Within DFT-r2SCAN, Ni2CuZn (space group Cm, No. 8) is found to have a colour CIELAB (L*) of 81, a colour CIELAB (a*) of 1, a colour CIELAB (b*) of 4 and a colour CIELAB (C*) of 4.